orthorhombic ordered Ga0.25Al0.75As (space group Amm2) was studied in DFT (PBEsol), where its calculated smallest direct gap equals 1.064 eV. In the lab, Ga0.25Al0.75As (alloy, F-43m) shows a smallest direct gap of 2.42 eV (300 K, Schottky barrier photoresponse).